Compound  Space group  Case  Theory  E_f [eV]
Zr7TaC4N4  Pm  neutral O interstitial, 32-atom cell, from the pure elements  PBEsol  -0.2